First-principles data

We ran rev-vdW-DF2 on Al(Me-amd)I2 adsorbed on Al/Cu-terminated η2-CuAl(001) (axes b < c < a) (Me-amd: N,N'-dimethylacetamidinate) and found that its shortest bond from adsorbate Al to surface Cu is 2.37 Å, its shortest bond from adsorbate Al to surface Al is 2.86 Å, its shortest bond from adsorbate N to surface Al is 2.01 Å, its shortest bond from adsorbate C to surface Al is 2.12 Å, its shortest bond from adsorbate I to surface Al is 2.81 Å and its Al-N bond length within the adsorbate is 2.00 Å.
When AlH(hfac) adsorbed on the Cu(111) surface (hfac: hexafluoroacetylacetonate) is calculated with rev-vdW-DF2, the shortest bond from adsorbate Al to surface Cu is 2.43 Å, the shortest bond from adsorbate H to surface Cu is 1.69 Å, the Al-H bond length within the adsorbate is 1.73 Å, the Al-O bond length within the adsorbate is 1.83 Å, the O-C bond length within the adsorbate is 1.29 Å and the longest C-C bond length within the adsorbate is 1.53 Å.
We ran rev-vdW-DF2 on Al(C₂H₅)I on the θ-CuAl₂(101) surface terminated by Al and Cu and found that its shortest bond from adsorbate Al to surface Cu is 2.36 Å, its shortest bond from adsorbate Al to surface Al is 2.80 Å, its shortest bond from adsorbate I to surface Al is 2.98 Å, its Al-C bond length within the adsorbate is 1.97 Å, its C-H bond length within the adsorbate is 1.10 Å and its C-C bond length within the adsorbate is 1.53 Å.